MgZn3O4 (space group Cm), (010) surface, 6.5 Å film by PBEsol => E_vac − E_CBM 4.1 eV
Al₆AsP₄Sb(010) slab (space group Cm, #8), 11.9 Å thick film by PBE => E_vac − E_CBM 4.3 eV
nickel(II) tungstate (NiWO₄) (space group P2/c, #13), (001) surface, 9.8 Å thick film by r2SCAN (remark: not the ground state) => E_vac − E_CBM 5.3 eV
Pb3SnO4 (space group Pmm2), sheet, 2 layers by rev-vdW-DF2 (remark: doubtful) => E_vac − E_CBM 3.4 eV
aluminum nitride (AlN), 2D form by HSE03 => E_vac − E_CBM 2.2 eV
rutile titania(100) slab, 11.5 Å thick film by PW91 => E_vac − E_CBM 5.6 eV; vs expt.: TiO2 (rutile, P42/mnm): electron affinity = 3.9 eV (approximate)
hexagonal-diamond Ge (space group P63/mmc), (11-20) surface, 8.1 Å film, hydrogen-capped by PBEsol => E_vac − E_CBM 3.4 eV
CdMnCl4, sheet by rSCAN => E_vac − E_CBM 3.8 eV
Ga2AlSb3 (space group P3m1), (11-20) surface, 6.6 Å film by HSE06@PBE => E_vac − E_CBM 4.4 eV
magnesium metagermanate (MgGeO₃) (space group C2/m, #12), (100) surface, 21.3 Å thick film by PBEsol => E_vac − E_CBM 4.5 eV
hexagonal GeSb2Te4 (space group R-3m), sheet, 1 layer by PBE+D2 => E_vac − E_CBM 4.1 eV
MoSeTe (space group P3m1, #156), 2D form, number of layers: 3 by LDA (remark: doubtful) => E_vac − E_CBM 4.7 eV